First-principles data

At the r2SCAN with HSE06 band edges level, antisite Nb on the Y sublattice (Nb_{Y}) in fergusonite YNbO4 (remark: further charges may be stable) shows a (+/2+) defect level above the top of the valence band of 3.23 eV, a (+/2+) defect level below the bottom of the conduction band of 2.01 eV, a (0/+) defect level above the top of the valence band of 4.03 eV and a (0/+) defect level below the bottom of the conduction band of 1.21 eV.